DFT results

orthorhombic TaRuIrCu [Pmmm] was studied in HISS+SOC, where its D(E) averaged from about 0.2 eV below to about 0.2 eV above EF equals 0.702 states/eV per atom and its average vF equals 3.296 10⁵ m/s.
Within DFT-PBEsol, rhombohedral KCoSe2 [R-3m] is found to have a mean atomic volume of 20.5 Å³/atom.
Within DFT-r2SCAN, Nb4Mo [I4/m] (+0.5% biaxial strain in the (001) plane) is found to have a mean atomic volume of 17.6 Å³/atom.
Within DD-r2SCANH+SOC, monoclinic Ga2BAlN3P [Pm] is found to have a calculated minimum vertical band gap of 2.242 eV.